{"formula": "Zn3B2N4", "sg": "R-3m", "xc": "HSE06", "E_f [eV per atom]": -0.32}
{"formula": "Mg2HgZnSe4", "sg": "I-42m", "xc": "r²SCAN+rVV10", "E_f [eV per atom]": -0.98}
{"formula": "AlSiS3", "sg": "R-3", "xc": "r²SCAN+rVV10", "density [g/cm^3]": 2.60, "energy relative to the most stable decomposition products [meV atom⁻¹]": 40, "energy of cohesion [eV per atom]": 4.49}
{"formula": "ordered In0.5Ga0.5F2", "sg": "Pnma", "xc": "r²SCANh", "calculated E_gap [eV]": 2.87}
{"formula": "La2ScGaO6", "sg": "P21/c", "xc": "r2SCAN", "cell volume per atom [Å3/atom]": 12.6}
{"formula": "KFe10GaGe2As2", "sg": "Pm", "xc": "r2SCAN", "bulk modulus B [GPa]": 94}
{"formula": "Ba7Zn2In4Sn6Br2", "sg": "R-3m", "xc": "r²SCAN+rVV10", "elongation of the Wulff shape": 1, "flatness of the crystal's equilibrium form": 4.72, "proportion of the equilibrium particle surface occupied by the dominant facet type [%]": 73, "mean specific surface energy of the Wulff polyhedron [J/m^2]": 0.29, "nanoparticle formation energy (size 5 nm) [eV per atom]": -0.813, "equilibrium morphology sphericity": 0.62}
{"formula": "ordered Mg0.5Cd0.5As2", "sg": "F222", "xc": "r2SCAN", "hydrogenic acceptor ionization energy EA [meV]": 19.1, "acceptor Bohr radius [Å]": 25.8, "static dielectric constant for point-charge screening": 14.5}
{"formula": "Hf2B2O7", "sg": "P21/m", "xc": "HSE06", "ε∞": 3.69, "lowest zone-centre optical mode frequency [1/cm]": 88, "maximum phonon frequency ω_max at Γ (with NAC) [1/cm]": 1258}
{"formula": "rhombohedral La2Co7", "xc": "r2SCAN", "E_f [eV per atom]": 0.06}
{"formula": "Ba15Sc16Ir4O45", "sg": "C2/m", "xc": "HSEsol", "calculated energy gap including spin-orbit interaction [eV]": 2.95, "density [g/cm^3]": 6.47, "energy relative to the most stable decomposition products [meV atom⁻¹]": 28}
{"formula": "In12Ga11Si2P23", "sg": "P1", "xc": "r²SCANh", "calculated E_gap [eV]": 1.72}